First-principles data

YVS₄ (space group I4₁/a)
functional: DFT (PBEsol)
hole mass (harmonic mean over directions): 1.135 m_e
elastic constant C11: 110.5 GPa
elastic constant C12: 63.58 GPa
elastic constant C13: 58.52 GPa
elastic constant C33: 99.79 GPa

LuGaAl₂O₆ (space group R3m)
functional: DFT (r2SCAN)
hole mass (harmonic mean over directions): 1.218 m_e